compound; system; theory; remark; result
gas-phase ion-pair formation e⁻ + WCp(CO) → WCp⁻ + CO⁺ + e⁻; -; B2GP-PLYP-D3(BJ)//ωB97X-D3(BJ); "not checked against measurements; a ground state's spin is unsure; spin-contaminated"; thermochemical threshold energy at 0 K 15.59 eV
surface-bound HI on silicon-terminated tetragonal WSi2(112); -; r2SCAN+rVV10//rev-vdW-DF2; "the same calculation in rev-vdW-DF2 missed its lab check; some starts fell apart, so it may be short-lived"; adsorption energy (negative if bound) -0.36 eV
Cl-covered Ge(111); reaction SiH3(g) + Cl* → SiH3Cl(g) (abstraction by a radical) at a surface Ge atom, 1.25 nm² cell; rev-vdW-DF2//r2SCAN+rVV10; not checked against measurements; "adsorption energy before reaction (negative if bound) -0.15 eV; reaction energy (from the separated reactants to the separated products) -1.13 eV"
[Hf(OH)2(H2O)6]²⁺ + C6H6O2 = [Hf(C6H5O2)(OH)(H2O)5]²⁺ + 2 H2O (aqueous); ligand, in any protonation state: catecholate; PBE0-D3(BJ)/SMD//B3LYP-D4 with no outer waters; not checked against measurements, and ωB97M-V/SMD's mean absolute error on binding constants is 8.1 log units; log10 of the equilibrium constant at 25 °C 3.4